Computed values

* GaAlAs2 (space group P3m1), Pb substituting for Ga (site 1 of 3), 1 in 12: r2SCAN lattice parameter a 4.025 Å, cell parameter along the c axis 19.88 Å, ⟨d⟩ from the doped site to its 4 NNs 2.715 Å, relative change in volume per atom 1.815 %
* Sn3Ge3Si2 (space group Pmm2), As substituting for Si (next to 2 Ge and 2 Sn), 1 in 8: r2SCAN lattice parameter a 4.235 Å, unit-cell edge length b 4.233 Å, cell parameter along the c axis 11.94 Å, ⟨d⟩ from the doped site to its 4 NNs 2.639 Å, relative change in volume per atom 1.127 %